Calculated properties

crystal, symmetry, method, result
ScZr₂Ag, Cm, r2SCAN meta-GGA, interband ε2 (0.5 eV) 77; interband ε2 (0.75 eV) 50; interband ε2 (1 eV) 48; interband ε2 (1.25 eV) 34; interband ε2 (1.5 eV) 31; interband ε2 (2 eV) 24
MgHf₅Rh₆, Immm, r2SCAN meta-GGA, interband ε2 (3 eV) 11; interband ε2 (5 eV) 13
SrPd₃Cu₂, P6/mmm, r2SCAN meta-GGA, interband ε2 (0.5 eV) 15; interband ε2 (0.75 eV) 9.7; interband ε2 (1 eV) 25; interband ε2 (1.25 eV) 36; interband ε2 (1.5 eV) 27; interband ε2 (2 eV) 21
RhAuZn₄, Immm, r2SCAN meta-GGA, interband ε2 (3 eV) 13; interband ε2 (5 eV) 8.9
YRuAl, Pnma, r2SCAN meta-GGA, interband ε2 (3 eV) 12; interband ε2 (5 eV) 6.6
Y3RhAu2Zn3, P-62m, r2SCAN meta-GGA, interband ε2 (3 eV) 10; interband ε2 (5 eV) 6.3
Sc₆Rh₂Al, Immm, r2SCAN meta-GGA, interband ε2 (0.5 eV) 58; interband ε2 (0.75 eV) 50; interband ε2 (1 eV) 43; interband ε2 (1.25 eV) 34; interband ε2 (1.5 eV) 29; interband ε2 (2 eV) 19
MgAu₂In, Pm, r2SCAN meta-GGA, interband ε2 (0.5 eV) 85; interband ε2 (0.75 eV) 55; interband ε2 (1 eV) 33; interband ε2 (1.25 eV) 27; interband ε2 (1.5 eV) 19; interband ε2 (2 eV) 18
CaY₂Ag₃, P4/mmm, r2SCAN meta-GGA, interband ε2 (0.5 eV) 64; interband ε2 (0.75 eV) 43; interband ε2 (1 eV) 17; interband ε2 (1.25 eV) 9.6; interband ε2 (1.5 eV) 6.0; interband ε2 (2 eV) 4.5
Ca₃Ag₈Al, R3m, r2SCAN meta-GGA, interband ε2 (0.5 eV) 125; interband ε2 (0.75 eV) 77; interband ε2 (1 eV) 39; interband ε2 (1.25 eV) 24; interband ε2 (1.5 eV) 16; interband ε2 (2 eV) 9.3
Mg2In3Sn, Fmmm, r2SCAN meta-GGA, interband ε2 (0.5 eV) 157; interband ε2 (0.75 eV) 99; interband ε2 (1 eV) 71; interband ε2 (1.25 eV) 51; interband ε2 (1.5 eV) 35; interband ε2 (2 eV) 15
Sc3WC3, Cmcm, r2SCAN meta-GGA, interband ε2 (0.5 eV) 21; interband ε2 (0.75 eV) 14; interband ε2 (1 eV) 10; interband ε2 (1.25 eV) 14; interband ε2 (1.5 eV) 14; interband ε2 (2 eV) 13
MgHfSn₂, R3̄m, r2SCAN meta-GGA, interband ε2 (0.5 eV) 14; interband ε2 (0.75 eV) 17; interband ε2 (1 eV) 13; interband ε2 (1.25 eV) 21; interband ε2 (1.5 eV) 30; interband ε2 (2 eV) 34
Ba₃Pd₃Ge, Cmcm, r2SCAN meta-GGA, interband ε2 (0.5 eV) 74; interband ε2 (0.75 eV) 41; interband ε2 (1 eV) 26; interband ε2 (1.25 eV) 19; interband ε2 (1.5 eV) 16; interband ε2 (2 eV) 11
La₃MgIn₂, P3̄m1, r2SCAN meta-GGA, interband ε2 (3 eV) 11; interband ε2 (5 eV) 5.3
CaLa₂Rh₂, P4/mbm, r2SCAN meta-GGA, interband ε2 (0.5 eV) 45; interband ε2 (0.75 eV) 41; interband ε2 (1 eV) 34; interband ε2 (1.25 eV) 36; interband ε2 (1.5 eV) 33; interband ε2 (2 eV) 19
ScPd₃Sn, Cmcm, r2SCAN meta-GGA, interband ε2 (0.5 eV) 41; interband ε2 (0.75 eV) 22; interband ε2 (1 eV) 25; interband ε2 (1.25 eV) 19; interband ε2 (1.5 eV) 13; interband ε2 (2 eV) 14
AcAl2, P6/mmm, r2SCAN meta-GGA, interband ε2 (0.5 eV) 7.1; interband ε2 (0.75 eV) 12; interband ε2 (1 eV) 14; interband ε2 (1.25 eV) 19; interband ε2 (1.5 eV) 24; interband ε2 (2 eV) 15
ordered Zr₀.₂₅Ti₀.₇₅Au, P4mm, r2SCAN meta-GGA, interband ε2 (3 eV) 15; interband ε2 (5 eV) 9.9
Hf₂Cr₃Ir, P6₃/mmc, r2SCAN meta-GGA, interband ε2 (0.5 eV) 64; interband ε2 (0.75 eV) 54; interband ε2 (1 eV) 45; interband ε2 (1.25 eV) 37; interband ε2 (1.5 eV) 33; interband ε2 (2 eV) 27
Zr₅CuSb₃, P6₃/mcm, r2SCAN meta-GGA, interband ε2 (0.5 eV) 69; interband ε2 (0.75 eV) 42; interband ε2 (1 eV) 31; interband ε2 (1.25 eV) 26; interband ε2 (1.5 eV) 19; interband ε2 (2 eV) 19
Cu₇Ag, I4/mmm, r2SCAN meta-GGA, interband ε2 (0.5 eV) 9.2; interband ε2 (0.75 eV) 2.4; interband ε2 (1 eV) 0.95; interband ε2 (1.25 eV) 0.47; interband ε2 (1.5 eV) 0.31; interband ε2 (2 eV) 7.0
tetragonal BaNi₂As₂, -, r2SCAN meta-GGA, interband ε2 (0.5 eV) 42; interband ε2 (0.75 eV) 22; interband ε2 (1 eV) 12; interband ε2 (1.25 eV) 8.0; interband ε2 (1.5 eV) 8.4; interband ε2 (2 eV) 8.4
LuMo₆S₈, R3̄, r2SCAN meta-GGA, interband ε2 (0.5 eV) 7.8; interband ε2 (0.75 eV) 3.1; interband ε2 (1 eV) 2.0; interband ε2 (1.25 eV) 1.7; interband ε2 (1.5 eV) 3.8; interband ε2 (2 eV) 15
VCrMn₂, P4/mmm, r2SCAN meta-GGA, interband ε2 (0.5 eV) 17; interband ε2 (0.75 eV) 11; interband ε2 (1 eV) 9.8; interband ε2 (1.25 eV) 14; interband ε2 (1.5 eV) 16; interband ε2 (2 eV) 17
Ba₂Sn₆Bi, P3̄m1, r2SCAN meta-GGA, interband ε2 (3 eV) 14; interband ε2 (5 eV) 4.7
Ag₅Ge₂O₆, P3̄1m, r2SCAN meta-GGA, interband ε2 (3 eV) 3.4; interband ε2 (5 eV) 4.1
Ca2Rh4ZnSb3, P-4m2, r2SCAN meta-GGA, interband ε2 (3 eV) 7.5; interband ε2 (5 eV) 5.7
Ni₅Zn, P6̄2m, r2SCAN meta-GGA, interband ε2 (3 eV) 10; interband ε2 (5 eV) 7.1
SrCaLa2Ir, P4/mmm, r2SCAN meta-GGA, interband ε2 (3 eV) 8.4; interband ε2 (5 eV) 3.9
Ti₉C₂N₄, P3̄c1, r2SCAN meta-GGA, interband ε2 (0.5 eV) 54; interband ε2 (0.75 eV) 36; interband ε2 (1 eV) 32; interband ε2 (1.25 eV) 22; interband ε2 (1.5 eV) 17; interband ε2 (2 eV) 19
SrCa2Ag2, I4/mmm, r2SCAN meta-GGA, interband ε2 (3 eV) 2.0; interband ε2 (5 eV) 2.7